Computed values

We ran HSEsol on an orthorhombic YScIr(001) slab in Pnma, #62 (12.8 Å thick film) and found that its computed bandgap is 0.00 eV.

We ran PBEsol on nitrogen incorporated on the oxygen sublattice (N(O)) in cubic PuO₂ in Fm3̄m, #225 (site fraction 1/16) and found that its ΔE_sub is 3.43 eV.

When an isolated sheet of monoclinic NbPtS₂Se₂ in Pm, #6 (5-layer-thick film) is calculated with r2SCAN+D3(BJ), the electronic DOS in a window of about ±0.2 eV centered on the Fermi energy is 0.514 states/eV per atom.

When monoclinic Te₂AsPS in C2/m, #12 is calculated with LDA, the formation energy per atom is -0.03 eV per atom.

When monoclinic Ta₄C₂Se₃S in Pm, #6 is calculated with rVV10, the V/N is 17.6 Å3/atom.

When a tetragonal TiIn₃(100) slab in I4/mmm, #139 (6.2 Å thick film) is calculated with HISS, the electron work function is 4.26 eV.

When cubic CuIn₂ in Fm3̄m, #225 is calculated with r²SCAN, the V/N is 20.8 Å3/atom.

We ran HSE06 on orthorhombic Ga₇P₃As₃Sb in Imm2, #44 and found that its computed largest gap near EF is 1.302 eV and its computed energy gap between occupied and unoccupied states is 1.302 eV.